First-principles data

When cyclo[CCH2CH2CHCHCH2CH2CH] adsorbed on Ir(111) precovered with 3.9 N per nm² (cell cross-section 1.03 nm^2) is calculated with rev-vdW-DF2 (remark: the layer rearranges into a higher form than its reference, and a lower one may exist), the minimum adsorbate–surface C–Ir distance is 2.06 angstrom and the length of the longest C-C bond within the adsorbed species is 1.55 angstrom.